Calculated properties

r2SCAN meta-GGA gives Ti₂IrZn [No. 63] a field gradient Vzz (Ti) of 2.68 ×10²¹ V/m², a field gradient's asymmetry (Ti) of 0.84, a quadrupole coupling size (Ti) of 16.0 MHz, a highest NQR line (Ti) of 3.17 MHz, a field gradient Vzz (Zn) of 2.38 ×10²¹ V/m² and a field gradient's asymmetry (Zn) of 0.09.
r2SCAN meta-GGA gives Zr₄Fe₂In₅ [No. 10] a states at the Fermi level of 0.46 per eV per atom.
r2SCAN meta-GGA gives Cr₄GeSe₈ [No. 166] a nearest neighbours (Cr–Se) of 2.52 Å and a nearest neighbours (Ge–Se) of 2.71 Å.
r2SCAN meta-GGA gives CsCl-type YIn an interband ε2 (3 eV) of 11 and an interband ε2 (5 eV) of 5.6.
r²SCAN+U+rVV10 predicts that (NH₄)₂Mn(SO₄)F₃ [No. 14] has an energy above hull of 1 meV/atom and a density of 2.30 g/cm³.
r²SCAN+rVV10 gives LiReCl₆ [No. 12] a quadrupole coupling size (Re) of 1035 MHz and a highest NQR line (Re) of 301 MHz.
r²SCAN shifted to the HSE06 gap predicts that SrB₂C₂ [No. 140] has a refractive index at long wavelengths of 3.12, an electronic permittivity of 9.74, a refractive index at 589 nm of 2.78, a birefringence at long wavelengths of 0.852, a birefringence at 589 nm of 1.227 and an onset of direct absorption at 1 per μm of 1.83 eV.
r²SCAN+rVV10 gives BaSnS₂ [No. 14] a field gradient Vzz (Ba) of 8.55 ×10²¹ V/m², a field gradient's asymmetry (Ba) of 0.30, a quadrupole coupling size (Ba) of 48.8 MHz, a highest NQR line (Ba) of 24.7 MHz, a field gradient Vzz (Sn) of -18.6 ×10²¹ V/m² and a field gradient's asymmetry (Sn) of 0.32.